## Cu2NiSiS4 [Fmm2], at 300 K
r²SCAN results
lattice thermal conductivity (κ_l) along [100]: 7.7 W/(m·K)
lattice thermal conductivity along the b axis: 6.9 W/(m·K)
c-axis lattice thermal conductivity: 7.2 W/(m·K)

## ν-dysprosium orthoborate, calculated at 600 K
r²SCAN results
lattice contribution to the thermal conductivity: 1.8 W/(m·K)
isotope-pure lattice thermal conductivity (LTC): 1.9 W/(m·K)
lattice thermal conductivity at a grain size of 100 nm: 1.7 W/(m·K)
phononic thermal diffusivity: 0.58 mm²/s
C_V: 3.20 MJ/(m³ K)
heat-capacity-weighted mean anharmonic linewidth relative to frequency (%): 5.3

## defect chalcopyrite HgAl2S4, calculated at 300 K
r²SCAN results
lattice contribution to the thermal conductivity: 2.8 W/(m·K)
isotope-pure lattice thermal conductivity (LTC): 2.8 W/(m·K)
lattice thermal conductivity at a grain size of 100 nm: 1.6 W/(m·K)
phononic thermal diffusivity: 1.8 mm²/s
C_V: 1.57 MJ/(m³ K)
heat-capacity-weighted mean anharmonic linewidth relative to frequency (%): 2.2

## spinel MnIn2O4, calculated at 300 K
r²SCAN+U results
lattice contribution to the thermal conductivity: 20 W/(m·K)
isotope-pure lattice thermal conductivity (LTC): 20 W/(m·K)
lattice thermal conductivity at a grain size of 100 nm: 7.7 W/(m·K)
phononic thermal diffusivity: 7.9 mm²/s
C_V: 2.53 MJ/(m³ K)
heat-capacity-weighted mean anharmonic linewidth relative to frequency (%): 1.4